Simulation summary

compound, symmetry, system, theory, frequency at 50% cumulative lattice thermal conductivity for 100 nm grains [cm^-1], frequency at 90% cumulative lattice thermal conductivity for 100 nm grains [cm^-1]
PtSr2SbO6, "C2/m, no. 12", for T = 300 K, r²SCAN, 73, 246
La3YV4O16 (lanthanum yttrium vanadium oxide), "C222, no. 21", for T = 600 K, r²SCAN, 65, 268
ZnBeO2 (zinc beryllium oxide), "I-42d, no. 122", for T = 600 K, r²SCAN, 103, 500
Na4NpO5 (sodium neptunium oxide), "I4/m, no. 87", for T = 600 K, r²SCAN, 71, 482
Cu11V6O26 (copper vanadium oxide), "P-1, no. 2", for T = 300 K, r²SCAN, 55, 209
SrLa2SnO6 (strontium lanthanum tin oxide), "R-3, no. 148", for T = 300 K, r²SCAN, 59, 281
Mg4TiN4 (magnesium titanium nitride), "P-1, no. 2", for T = 300 K, r²SCAN, 135, 295
FeNbO4, C2/m, at 300 K, r²SCAN+U, 96, 329
AgRhSnS4 (silver rhodium tin sulfide), "Imma, no. 74", for T = 300 K, r²SCAN, 56, 201
CoSnF6 (cobalt tin fluoride), "R-3, no. 148", for T = 600 K, r²SCAN+U, 63, 178
Li3LaAs2 (lithium lanthanum arsenide), "P-3m1, no. 164", for T = 300 K, r²SCAN, 67, 141
LiMn4O8 (lithium manganese oxide), "P212121, no. 19", for T = 600 K, r²SCAN+U, 78, 154
NbV3O8, Cm, at 600 K, r²SCAN+U, 84, 323
AlCs3Ge2O7, "C2/c, no. 15", for T = 300 K, r²SCAN, 37, 362
BaHI, P4/nmm, at 300 K, r²SCAN+rVV10, 57, 86
VCu3Te2Se2, "Cmm2, no. 35", for T = 600 K, r²SCAN, 41, 79
SrFe2Se4O12, "P2/m, no. 10", for T = 600 K, r²SCAN+U, 55, 230
CmHBr2, "P63/mmc, no. 194", for T = 300 K, r²SCAN+rVV10, 60, 102
MgHfO3 (magnesium hafnium oxide), "R-3, no. 148", for T = 300 K, r²SCAN, 81, 273
fluoborite (Mg3BO3F3), -, for T = 300 K, r²SCAN, 152, 326
CaZrO3 (calcium zirconium oxide), "Cmcm, no. 63", for T = 600 K, r²SCAN, 133, 377
AuF (gold fluoride), "Pnma, no. 62", for T = 600 K, r²SCAN+rVV10, 65, 176
LiSrAs (lithium strontium arsenide), "Pnma, no. 62", for T = 300 K, r²SCAN, 67, 124
BaSrTi2N4 (barium strontium titanium nitride), "P4mm, no. 99", for T = 300 K, r²SCAN, 103, 490
PbMn2SnO8 (lead manganese tin oxide), "Cmmm, no. 65", for T = 600 K, r²SCAN+U, 120, 359
KCrV2O7 (potassium chromium vanadium oxide), "P2/c, no. 13", for T = 600 K, r²SCAN+U, 77, 404
La2ZrSe5 (lanthanum zirconium selenide), "Pnma, no. 62", for T = 300 K, r²SCAN+rVV10, 48, 131
Ba4SiP4, "P-43n, no. 218", for T = 600 K, r²SCAN+rVV10, 30, 52
NaGe2N3, Cmc21, at 600 K, r²SCAN, 108, 265
MnRh2Se4 (manganese rhodium selenide), "Fd-3m, no. 227", for T = 300 K, r²SCAN, 66, 156
Al2FeSe3S, "P1, no. 1", for T = 300 K, r²SCAN, 52, 113
NaSbO3, Fd-3m, at 300 K, r²SCAN, 80, 323